DFT results

Fe2Pd2Al [R-3m]; r²SCAN; E_form -0.34 eV/atom